DFT results

1. tetragonal CuIn2Se4 in I-4, #82: r²SCAN+rVV10 electrons per atom (filled shells, Cu 3d) 9.6, band centre from the Fermi level (filled shells, Cu 3d) -2.04 eV, electrons per atom (filled shells, In 5s) 1.0, band centre from the Fermi level (filled shells, In 5s) -5.95 eV, electrons per atom (filled shells, In 5p) 1.6, electrons per atom (filled shells, Se 4p) 4.5
2. monoclinic Ca2La2RhPt2 in C2/m, #12: r2SCAN mean interband ε2 from 800 to 2500 nm 27